Simulation summary

crystal & symmetry & method & shear modulus [GPa] & Young's modulus [GPa] & Poisson ratio & density [g/cm³] & hydrostatic bulk modulus [GPa] & universal anisotropy index & experiment \\
\hline
HfAu3 & Pmmn & r²SCAN & 52.5 & 143 & 0.36 & 17.8 & 167 & 0.43 & - \\
Ge1 Mg3 N4 Sr1 & I4₁/a & r²SCAN & 72.9 & 182 & 0.25 & 4.09 & 121 & 0.10 & - \\
tetragonal barium tungstate & - & r²SCAN & 26.2 & 69.1 & 0.32 & 6.33 & 62.8 & 0.63 & density = 6.4 g/cm³ (tetragonal), bulk modulus = 57 GPa \\
Al2 Cu1 Sc3 & P4/mmm & r²SCAN & 49.5 & 124 & 0.26 & 3.76 & 85.6 & 2.2 & - \\
SrCaRu2O8 & P-3m1 & r²SCAN & 11.4 & 32.0 & 0.40 & 3.59 & 55.1 & 2.2 & - \\
In1 Zn1 Zr1 & Amm2 & r²SCAN & 57.9 & 145 & 0.25 & 7.63 & 97.5 & 0.40 & - \\
P7 Pd9 Zr5 & Amm2 & r²SCAN & 54.1 & 146 & 0.35 & 8.19 & 157 & 0.29 & - \\
jarosite-type RbFe₃(SeO₄)₂(OH)₆ & - & r2SCAN+U & 36.3 & 87.6 & 0.21 & 3.71 & 43.3 & 0.84 & - \\
FeB-type manganese monoboride & - & r²SCAN & 194 & 471 & 0.21 & 6.56 & 270 & 0.21 & density = 6.36 g/cm³ (orthorhombic, theoretical density from lattice) \\
copper oxysulfate & Pnnm & r²SCAN & 24.7 & 65.1 & 0.32 & 3.86 & 55.4 & 1.6 & Cu2O(SO4) (dolerophanite, C2/m): density = 4.16 g/cm³ (single crystal, calculated from X-ray cell) \\
Zn3Rh3O8 & R-3m & r²SCAN & 60.9 & 165 & 0.35 & 6.86 & 188 & 0.25 & - \\
Fe2P5O15 & Pc & r2SCAN+U & 38.0 & 97.3 & 0.28 & 3.10 & 68.2 & 0.91 & - \\